{"compound": "Au2Ga on F-terminated diamond(001)", "method": "r²SCAN", "interfacial energy γ [J/m2]": -3.71}
{"compound": "Y₅Si₃/N-terminated diamond(110) contact", "method": "r²SCAN", "interfacial energy γ [J/m2]": 4.23}
{"compound": "ErSb/SiGe(110) contact", "method": "r²SCAN", "interfacial energy γ [J/m2]": 0.96}
{"compound": "PtSn₂/ZnS(001) contact", "method": "r²SCAN", "interfacial energy γ [J/m2]": 0.85}
{"compound": "Li on GaAs(110)", "method": "r²SCAN", "interfacial energy γ [J/m2]": -3.42}
{"compound": "ZrB₁₂/Ga₂AsP(001) contact", "method": "r²SCAN", "interfacial energy γ [J/m2]": 1.50}
{"compound": "MoSi₂/Si(110) contact, with In segregated at the interface", "method": "r²SCAN", "interfacial energy γ [J/m2]": 1.74}
{"compound": "ZrCr2 on α-Ga2O3(0001)", "method": "r²SCAN", "interfacial energy γ [J/m2]": -4.14}
{"compound": "Mo₂S₃/ZnO(0001) contact", "method": "r²SCAN", "interfacial energy γ [J/m2]": 1.13}
{"compound": "Cr₃Si/Si(001) contact, with Sn segregated at the interface", "method": "r²SCAN", "interfacial energy γ [J/m2]": 1.83}
{"compound": "Cd on GaP(001)", "method": "r²SCAN", "interfacial energy γ [J/m2]": 0.76}
{"compound": "RhSi/Ge(001) contact", "method": "r²SCAN", "interfacial energy γ [J/m2]": 1.15}
{"compound": "TaB on AlN(0001)", "method": "r²SCAN", "interfacial energy γ [J/m2]": 3.27}
{"compound": "TiNi₃/3C-SiC(110) contact", "method": "r²SCAN", "interfacial energy γ [J/m2]": 2.05}
{"compound": "Pd2Ga on InGaP2(110)", "method": "r²SCAN", "interfacial energy γ [J/m2]": 0.66}
{"compound": "Hf₃Si₂/Si(001) contact, with Pt segregated at the interface", "method": "r²SCAN", "interfacial energy γ [J/m2]": 0.52}
{"compound": "Ti₂N/AlGaN₂(0001) contact", "method": "r²SCAN", "interfacial energy γ [J/m2]": -0.07}
{"compound": "ScAs/AlSb(001) contact", "method": "r²SCAN", "interfacial energy γ [J/m2]": 0.92}
{"compound": "ZrSi₂/CdSe(0001̄) contact", "method": "r²SCAN", "interfacial energy γ [J/m2]": -0.60}
{"compound": "Ta₂Si/4H-SiC(0001̄) contact", "method": "r²SCAN", "interfacial energy γ [J/m2]": 2.13}
{"compound": "Pt₂Sn₃/Ge(110) contact", "method": "r²SCAN", "interfacial energy γ [J/m2]": 0.78}
{"compound": "YIn/SiGe(001) contact", "method": "r²SCAN", "interfacial energy γ [J/m2]": -0.28}
{"compound": "NiAl/Ga₂AsP(001) contact", "method": "r²SCAN", "interfacial energy γ [J/m2]": 1.29}
{"compound": "V₃Ge/SiGe(110) contact", "method": "r²SCAN", "interfacial energy γ [J/m2]": 0.78}